Task: estimate the r2SCAN result for Ga₂AlAs₃ in C222, orthorhombic.
Answer: lowest zone-center optical phonon frequency (negative if imaginary) 79.84 cm⁻¹, average κ_L at 300 K 31.58 W/m·K and isotropic average of the lattice thermal conductivity tensor at 300 K in the absence of isotopic disorder 32.07 W/m·K

Q: What does MACE-MPA-0 (machine-learned potential) give for ZrAuAl in P-6m2, hexagonal?
A: The lowest zone-center optical phonon frequency (negative if imaginary) is 87.77 cm⁻¹.

Task: estimate the r2SCAN+D3(BJ) result for AlInN2 in P-4m2.
Answer: lowest zone-center optical phonon frequency (negative if imaginary) 210.3 cm⁻¹, mean high-frequency relative permittivity 5.620 and static refractive index n(0) averaged over directions 2.371

Task: estimate the r2SCAN result for Sr3GeO4 in Amm2.
Answer: lowest zone-center optical phonon frequency (negative if imaginary) -299.1 cm⁻¹

Q: What does LDA give for Ga₂AlNSb₂ in Imm2, orthorhombic?
A: The lowest zone-center optical phonon frequency (negative if imaginary) is 44.62 cm⁻¹.

Task: estimate the r2SCAN result for Cu2ZnSnSe4 in I-42m (-1% biaxial strain in the (110) plane).
Answer: lowest zone-center optical phonon frequency (negative if imaginary) 57.70 cm⁻¹

Task: estimate the Hartree-Fock result for NaSbSe₂ in R-3m, rhombohedral (-0.75% biaxial strain in the (11-20) plane).
Answer: lowest zone-center optical phonon frequency (negative if imaginary) -151.8 cm⁻¹

Q: What does PET-OMat-S (machine-learned potential) give for Cd₂ZnS₃ in P6₃mc, hexagonal?
A: The lowest zone-center optical phonon frequency (negative if imaginary) is 28.95 cm⁻¹.

Task: estimate the PBEsol result for In₅SnSb₃Te in P1, triclinic (-3.6% uniaxial strain along [010], other dimensions held).
Answer: lowest zone-center optical phonon frequency (negative if imaginary) 41.13 cm⁻¹

Q: What does PET-OMat-S (machine-learned potential) give for MgIrGa in I4mm, tetragonal (-1% biaxial strain in the (001) plane)?
A: The lowest zone-center optical phonon frequency (negative if imaginary) is 166.2 cm⁻¹.

Task: estimate the r2SCAN result for Hg₄S₃Se in Cm, monoclinic.
Answer: lowest zone-center optical phonon frequency (negative if imaginary) 17.31 cm⁻¹

Q: What does PBEsol give for NbMo₃CN in Imm2, orthorhombic?
A: The lowest zone-center optical phonon frequency (negative if imaginary) is 133.1 cm⁻¹, the e-ph coupling constant is 0.389 and the electron mean free path (EMFP) at 300 K is 6.136 nm.

Task: estimate the PBEsol result for RuCuAl₂ in R3m, rhombohedral.
Answer: lowest zone-center optical phonon frequency (negative if imaginary) 100.2 cm⁻¹, e-ph resistivity at 300 K (I ∥ ab) 30.20 μΩ cm, ρ_c (phonon-limited, 300 K) 16.41 μΩ cm, e-ph coupling constant 0.607 and electron mean free path (EMFP) at 300 K 4.542 nm

Q: What does r2SCAN give for BaSrCa₂O₂S₂ in P3m1, trigonal (on the lattice of BaSrCd2O2S2)?
A: The lowest zone-center optical phonon frequency (negative if imaginary) is 55.06 cm⁻¹, the mean high-frequency relative permittivity is 3.775, the static refractive index n(0) averaged over directions is 1.943 and the optical birefringence (extraordinary minus ordinary) is -0.006.

Q: What does r2SCAN give for Ba2ZnNAs in P21/m?
A: The lowest zone-center optical phonon frequency (negative if imaginary) is 56.14 cm⁻¹, the average κ_L at 300 K is 2.375 W/m·K and the isotropic average of the lattice thermal conductivity tensor at 300 K in the absence of isotopic disorder is 2.387 W/m·K.

Q: What does HSE06 give for Zr2Co2FeNi in C2/m (remark: doubtful)?
A: The lowest zone-center optical phonon frequency (negative if imaginary) is 98.30 cm⁻¹.